Calculated properties

| Crystal | System | Functional | Remark | Initial-state Zn 1s binding-energy shift (relative to its element's mean in the defect-free film) [eV] | Initial-state Zn 1s binding-energy shift (relative to the same atom without the defect) [eV] |
|---|---|---|---|---|---|
| InGaZnO4 in the amorphous phase | Zn atom (neighbours O at 1.85, 1.86 and 2.04 Å; nearest metal Ga at 2.94 Å; 2.52 Å from the defect) at an O vacancy (charge +2; the missing O was bonded to 2 In, 1 Ga and 1 Zn; nearest metals Zn at 2.5 Å, In at 2.5 Å, Ga at 2.7 Å, In at 2.8 Å and Zn at 3.1 Å) | DFT (r2SCAN) | not checked against measurements; a learned potential made the glass; without the cell's charged background, about 0.2 eV higher per unit of positive charge; with the core hole its sign may differ | 0.67 | 0.87 |